[HSE06] Sn2Ag2Te3 [R-3m]: calculated band gap Eg = 0.76 eV
[r²SCAN] Fe3Cr8S16 [P-4m2]: max. atomic moment = 3.49 μB, Js = 0.24 T, energy of the lowest non-ferromagnetic order relative to the ferromagnetic state = -114 meV per magnetic atom
[r²SCAN] PdY2Si3 [P6/mmm]: crystal density = 5.24 g/cc, energy above the convex hull of competing phases = -83 meV per atom, atomisation energy per atom = 5.35 eV per atom, total DOS at the Fermi energy = 0.35 per eV per atom
[PBEsol] SrCaNb2O6 [R3]: cell volume per atom = 13.5 A^3/atom
[r²SCAN] RhAsSe [P213]: E_form = -0.66 eV per atom
[r²SCAN] MnGeP2 [I-42d]: maximal altermagnetic spin-splitting energy = 0.33 eV, average AM spin splitting = 0.044 eV, energy of the lowest non-altermagnetic order relative to the lowest altermagnetic order = 78.1 meV per magnetic atom
[PBE] ErCuSn [F-43m]: crystal density = 8.71 g/cc, total DOS at the Fermi energy = 0.15 per eV per atom
[r2SCAN+rVV10] Tl2Hg2Se3S [P1]: net magnetic moment μ = 0.00 μ_B/atom